First-principles data

crystal  symmetry  method  result
Ba3CaTc2N6  P-3m1  r2SCAN  field gradient Vzz (Ca) -2.48 ×10²¹ V/m²; field gradient's asymmetry (Ca) 0.00; quadrupole coupling size (Ca) 2.45 MHz; highest NQR line (Ca) 0.525 MHz; field gradient Vzz (Tc) 16.9 ×10²¹ V/m²; field gradient's asymmetry (Tc) 0.00
Ra(NH3)2(BH4)2  Pnc2  r2SCAN+rVV10  field gradient Vzz (Ra) 22.3 ×10²¹ V/m²; field gradient's asymmetry (Ra) 0.55; field gradient Vzz (B) -0.22 ×10²¹ V/m²; field gradient's asymmetry (B) 0.89; quadrupole coupling size (B) 0.213 MHz; highest NQR line (B) 0.120 MHz
monoclinic CaSr₅Te₆  C2/m, #12  r2SCAN+rVV10  field gradient Vzz (Ca) -0.045 ×10²¹ V/m²; field gradient's asymmetry (Ca) 0.48; quadrupole coupling size (Ca) 0.044 MHz; highest NQR line (Ca) 0.009 MHz
Y2CoAuAl4  Amm2  r2SCAN  field gradient Vzz (Co) 2.83 ×10²¹ V/m²; field gradient's asymmetry (Co) 0.50; quadrupole coupling size (Co) 28.7 MHz; highest NQR line (Co) 5.99 MHz
Ba2LuInS5  Cmc21  r2SCAN+rVV10  field gradient Vzz (Lu) 6.03 ×10²¹ V/m²; field gradient's asymmetry (Lu) 0.56; quadrupole coupling size (Lu) 509 MHz; highest NQR line (Lu) 106 MHz; field gradient Vzz (In) 11.8 ×10²¹ V/m²; field gradient's asymmetry (In) 0.78
trigonal OsY₂Ba₃O₉  P3̄m1, #164  r2SCAN  field gradient Vzz (Y) -0.47 ×10²¹ V/m²; field gradient's asymmetry (Y) 0.00
triclinic CaGe₂O₅  P1̄, #2  r2SCAN  field gradient Vzz (Ca) 4.91 ×10²¹ V/m²; field gradient's asymmetry (Ca) 0.46; quadrupole coupling size (Ca) 4.85 MHz; highest NQR line (Ca) 1.02 MHz
hexagonal GdNHBr  P6₃mc, #186  r2SCAN+rVV10  field gradient Vzz (Gd) 33.3 ×10²¹ V/m²; field gradient's asymmetry (Gd) 0.00; quadrupole coupling size (Gd) 1021 MHz; highest NQR line (Gd) 511 MHz; field gradient Vzz (N) 4.23 ×10²¹ V/m²; field gradient's asymmetry (N) 0.01
monoclinic YTbK₂Te₄  P2/m, #10  r2SCAN+rVV10  field gradient Vzz (Y) 0.039 ×10²¹ V/m²; field gradient's asymmetry (Y) 0.34
Rb2CuPS4  Fddd  r2SCAN+rVV10  field gradient Vzz (Rb) 5.34 ×10²¹ V/m²; field gradient's asymmetry (Rb) 0.54; quadrupole coupling size (Rb) 17.2 MHz; highest NQR line (Rb) 9.03 MHz; field gradient Vzz (Cu) -0.61 ×10²¹ V/m²; field gradient's asymmetry (Cu) 0.89
SrZn2Ge2  P4/nmm  r2SCAN  field gradient Vzz (Sr) 2.05 ×10²¹ V/m²; field gradient's asymmetry (Sr) 0.00; quadrupole coupling size (Sr) 15.1 MHz; highest NQR line (Sr) 2.52 MHz
cubic Ba₆Ge₂ON  Fm3̄m, #225  r2SCAN+rVV10  field gradient Vzz (Ba) -25.1 ×10²¹ V/m²; field gradient's asymmetry (Ba) 0.00; quadrupole coupling size (Ba) 143 MHz; highest NQR line (Ba) 71.6 MHz; field gradient Vzz (Ge) 0.00 ×10²¹ V/m²; field gradient Vzz (O) 0.00 ×10²¹ V/m²
monoclinic CdHg₂K₂Se₄  C2/m, #12  r2SCAN+rVV10  field gradient Vzz (K) -0.46 ×10²¹ V/m²; field gradient's asymmetry (K) 0.72; quadrupole coupling size (K) 0.669 MHz; highest NQR line (K) 0.362 MHz; field gradient Vzz (Cd) 19.3 ×10²¹ V/m²; field gradient's asymmetry (Cd) 0.11
orthorhombic GaBaRbTe₃  Cmcm, #63  r2SCAN+rVV10  field gradient Vzz (Rb) -1.19 ×10²¹ V/m²; field gradient's asymmetry (Rb) 0.86; quadrupole coupling size (Rb) 3.83 MHz; highest NQR line (Rb) 2.14 MHz; field gradient Vzz (Ba) -5.28 ×10²¹ V/m²; field gradient's asymmetry (Ba) 0.66
Tl2ReBr4Cl2  C2/m  r2SCAN+rVV10  field gradient Vzz (Br) 27.8 ×10²¹ V/m²; field gradient's asymmetry (Br) 0.11; quadrupole coupling size (Br) 207 MHz; highest NQR line (Br) 104 MHz; field gradient Vzz (Cl) 13.2 ×10²¹ V/m²; field gradient's asymmetry (Cl) 0.00
tetragonal Ga₂InPd₇  I4/mmm, #139  r2SCAN  field gradient Vzz (In) -1.99 ×10²¹ V/m²; field gradient's asymmetry (In) 0.00; quadrupole coupling size (In) 37.1 MHz; highest NQR line (In) 6.19 MHz; field gradient Vzz (Ga) -0.60 ×10²¹ V/m²; field gradient's asymmetry (Ga) 0.00